Simulation summary

crystal; symmetry; case; functional; remark; result
bare W(110); -; ordered monolayer of the phosphonic acid C6H6F9O3P (R-PO(OH)2 → RPO3H* + ½ H2, R = 1H,1H,2H,2H-perfluorohexyl), 2.83 molecules per nm², 1 per cell; optB88-vdW on rev-vdW-DF2 geometries; "this kind of calculation missed its lab check; such changes were mostly too negative; noisy by about 0.05 eV"; work function difference (coated minus uncoated) -1.70 eV
Ti in place of one Al atom 4.7 Å below the Al-terminated θ-CuAl2(001) surface; -; -; r²SCAN+rVV10 on rescaled rev-vdW-DF2 geometries; the same calculation in rev-vdW-DF2 missed its lab check on pure metals; substitutional energy of Ti at the Al site (μ_Ti and μ_Al from the pure solids) -0.41 eV
aqueous Ge–N bond cleavage by H2O in Ge(OH)3-NH2 (oxidized Ge nitride surface cluster); -; 3 additional explicit water molecules, pure water, associative mechanism; LC-ωPBE-D3(BJ)/SMD//B3LYP-D4; "this method missed its lab check; the change with temperature is unreliable"; "log10 of the per-bond transition state theory rate in s⁻¹ at 80 °C in pure H2O 4.7; log10 of the per-bond transition state theory rate in s⁻¹ at 160 °C in pure H2O 4.5"
O interstitial in amorphous In-Ga-O (In:Ga = 3:1); -; site optimized at q = 0 to a peroxide unit, with In neighbors 2.09 and 2.23 Å from one O and 2.20 and 2.22 Å from the other; DD-PBE0; "a learned potential made the glass; not checked against measurements, and a related check on crystals missed; a single hole may be bound too weakly; one site in one model"; "(0/-) level's depth below the conduction band minimum 0.41 eV; (-/2-) level's depth below the conduction band minimum 1.22 eV; (0/-) level relative to the valence band maximum 2.53 eV; (-/2-) level relative to the valence band maximum 1.73 eV"
gas-phase ion-pair formation e⁻ + EtCpH → C7H9⁺ (SMILES C[CH]C1=CC=CC1) + H⁻ + e⁻; -; parent molecule: 1-ethylcyclopentadiene; CCSD(T)//ωB97X-D3(BJ); not checked against measurements; thermochemical threshold at 0 K 9.30 eV
clean TiN(100); -; "reaction Mo(NtBu)2(NMe2)2 → Mo(NtBu)2(NMe2)* + NMe2* (Mo(NtBu)2(NMe2)2 = bis(tert-butylimido)bis(dimethylamido)molybdenum) at a full inhibitor layer of bis(dimethylamino)dimethylsilane (bound by SiMe2(NMe2)2 → SiC4H12N* + C2H6N*; 1.1 per nm²), less one molecule per cell,, slab cell with a surface area of 1.78 nm²"; r²SCAN+rVV10; not checked against measurements; E(adsorbed products) − E(separated reactants) -3.47 eV
tungstenite (S2W); P6_3/mmc; La_{W} center; DD-RSH-CAM; -; "distance between La and its nearest neighbor S in the 0 charge state 2.67 Å; displacement of La from the lattice site in charge state 0 0.01 Å; distance between La and its nearest neighbor S in the -1 charge state 2.68 Å; displacement of La from the lattice site in charge state -1 0.01 Å; distance between La and its nearest neighbor S in the -2 charge state 2.67 Å; displacement of La from the lattice site in charge state -2 0.02 Å"
ZrO2 (tetragonal, P42/nmc) with [La] = 6.25% of cation sites, compensating [V_O] = 1.56% of O sites and the dopants filling consecutive cation planes normal to the FE-phase b axis one by one; -; relaxed lattice, Zr30La2O63 simulation cell; r2SCAN; the same calculation in r2SCAN+rVV10 missed its lab check; relative energy with respect to the ferroelectric Pca2_1 phase 12.3 meV per formula unit
reaction CH4* → CH3* + H* on CsCl-type RuSi(110); -; -; non-spin-polarized r²SCAN+rVV10//rev-vdW-DF2; "the same calculation in rev-vdW-DF2 missed its lab check; these minima needn't be the lowest"; "forward reaction barrier relative to the local minimum directly before the TS 1.008 eV; reverse Ea from the product-side minimum next to the TS 0.117 eV"
zircon-type HfO4Si; -; Va_{Si} center, net charge 0, spin quantum number 1, approx. C1 local symmetry; r²SCAN on HSE06 geometries; "such values missed their lab check; a lower, rearranged state exists; the state is in doubt; not corrected for spin contamination"; "ZFS parameter D (spin-spin only) 51703 MHz; magnitude of the transverse zero-field splitting from dipolar spin-spin coupling alone 238 MHz"
(110) surface of silicon with every outermost atom terminated by a single hydrogen atom; -; "etch step (*Si)(*SiH)SiF2 + HF(g) → (*SiH)SiF3 + *SiH (HF breaking the Si-Si back bond; once the site has reacted with 1 HF), 1.25 nm² slab model"; r²SCAN+rVV10; -; "outward dipole moment of the cell at the TS relative to the unreacted surface -0.10 e Å; transition-state Hirshfeld charge of the reacting fluorine atom -0.06 e; transition-state Hirshfeld charge of the reacting hydrogen atom 0.09 e; change in outward dipole moment per cell from the initial surface to the adsorbed products -0.16 e Å"
Ru(0001) (clean surface); -; "reaction Hf(OtBu)4 → C16H35HfO4* + H* (by C-H scission; Hf(OtBu)4 = tetrakis(tert-butoxo)hafnium) at a full inhibitor layer of (dimethylamino)trimethylsilane (bound by SiMe3(NMe2) → SiC5H14N* + ½ H2; 1.9 per nm²), 1.57 nm² slab cell, gas phase at 10 Pa"; transition-state theory on r²SCAN+rVV10; "not checked against measurements; an unconfirmed saddle; the inhibitors move aside, over an unknown barrier; with estimated vibrations"; "Arrhenius activation energy at 250 °C, relative to the adsorbed state 0.70 eV; log10 of the forward prefactor in s⁻¹ at 250 °C, with the adsorbed state as the initial state 11.4; log10 of the first-order rate constant for reaction of the adsorbed species, in s⁻¹, at 250 °C 4.6; log10(k_rev/s⁻¹) at 250 °C 3.4; log10 of the reaction probability at 250 °C -12.8"
InGaZnO4 (amorphous, low density, 5.24 g/cm³); -; "In atom (bonded to 5 O; to 4 O without the defect; 3.27 Å from the defect) at an O vacancy (charge 0; the missing O was bonded to 3 In and 1 Zn; nearest metals In at 1.5 Å, In at 2.0 Å, Zn at 2.8 Å, In at 2.8 Å and In at 3.3 Å)"; r2SCAN; "such values missed their lab check, which had only other elements; a learned potential made the glass"; "¹¹⁵In quadrupolar coupling constant C_Q 212 MHz; quadrupolar asymmetry parameter ηQ 0.75"
layered hexagonal (held flat) AlN with Zn on 16.7% of the cation sites and V on 8.33% of the cation sites; -; stress-free, one quasi-random Al36Zn8V4N48 cell; HSE06 on r²SCAN+rVV10 geometries; "this method missed its lab check; a structure has almost no gap, so the k-mesh may be too coarse"; calculated band gap (counting any defect levels) 0.5 eV
Cu(111) (clean surface); -; chlorotrimethylsilane adsorbed, slab cell with a surface area of 0.88 nm²; RPBE//r²SCAN+rVV10; not checked against measurements; molecular ΔE_ads (negative for binding) 0.39 eV
β-Si3N4(0001) with 6.0 OH and 6.0 NH per nm²; -; "etch step (*N)2SiF2 + HF(g) + NH3(g) → (*N)SiF3 + *NH + NH3(g) (HF breaking the Si-N back bond, with NH3 as the proton's relay; once the site has reacted with 1 HF; the site also has a dative bond to *NH2), 1.50 nm² cell"; rev-vdW-DF2//r²SCAN+rVV10; "not checked against measurements; a better way to the gas may need less; the surface is metastable, as it has a lower form"; desorption energy E_des of the volatile product 0.63 eV
Si28B6P4O75 glass (a borophosphosilicate with Si, B and P in the atomic proportions 14:3:2); -; reaction Si-O + NH3 → Si-NH2 + H-O of one molecule with one Si-O bond, at one 1.65 Å bond picked for a low product, with the attacked Si bonded to 4 O, and the leaving O to 1 P and 1 Si at an angle of 137° to the bond, at the transition state; r²SCAN+rVV10; the glass is a bond-switching model; "separation between the Si under attack and the departing O 2.55 Å; Si–N distance (attacked atom to the molecule's N) 1.79 Å; separation between the incoming molecule's N and the transferred H 1.03 Å; r(leaving O···transferred H) 1.75 Å"
(101) surface of α-cristobalite SiO2 with 4.9 Q³ silanols/nm²; -; band of the antisymmetric N-H stretch of NH2 bonded to Hf (one mode per cell) at the reacting site after the step O-HfCl3* + NH3 → O-HfCl2(NH2)* + HCl (earlier: HfCl4 binds at O-H and loses Cl as HCl), A_cell = 1.6 nm²; PBEsol; "not checked against measurements; the product may have lower forms; rough, from few k-points"; IR intensity per cell summed over both in-plane directions 7.6 km/mol
Si(CH3)3–OSiH3 + H3PO4 (aqueous Si–O cleavage, low-k organosilicate cluster model); -; 3 additional explicit water molecules, 1 M etchant, direct pathway without adduct formation; PBE0-D3(BJ)/SMD//B3LYP-D4; "this method missed its lab check; the change with temperature is unreliable"; "log10 of the reaction rate per bond in 1/s from the Eyring equation at 80 °C with 1 M etchant -4.2; log10 of the reaction rate per bond in 1/s from the Eyring equation at 160 °C with 1 M etchant -2.8"
AlAs4In3; P-43m; Sn_{As} center, alloy with ordered site occupancies; r²SCAN+rVV10 with HSE06 band edges; this method missed its lab check; "most positive thermodynamically stable charge state 1 e; minimum stable charge q_min -1 e"
AlN with dual cation substitution by Ca (25%) and Si (25%) in the layered-hexagonal (h-BN-type) phase, layers held planar; -; unstressed, disorder represented by a single Al24Ca12Si12N48 quasirandom cell; r2SCAN; not checked against measurements; ΔE vs. wurtzite (B4) 324.3 meV per formula unit
HfO2 (Pbcn, SG 60) with magnesium at 3.12% of cation sites, charge neutrality being kept by oxygen vacancies at 1.56% of oxygen sites; -; unstressed, disorder represented by a single Hf31MgO63 quasirandom cell; r²SCAN+rVV10; not checked against measurements; calculated band gap (counting any defect levels) 4.3 eV
gaseous SiH(NSi2H6); -; name: (disilylamido)hydridosilicon; binary-encounter-Bethe (BEB) theory on Hartree-Fock orbitals with an ωB97M-V threshold; not checked against measurements; "⟨σ_ion v⟩ for Maxwellian electrons at kT_e = 2 eV 5.2e-16 m³/s; ⟨σ_ion v⟩ for Maxwellian electrons at kT_e = 3 eV 3.7e-15 m³/s; ⟨σ_ion v⟩ for Maxwellian electrons at kT_e = 5 eV 2.2e-14 m³/s; ⟨σ_ion v⟩ for Maxwellian electrons at kT_e = 10 eV 1.1e-13 m³/s"
Hf2Al3; Fdd2; -; rev-vdW-DF2; -; "nearest-neighbor Al-Al distance 2.654 Å; d_min(Al-Hf) 2.827 Å; nearest-neighbor Hf-Hf distance 3.350 Å"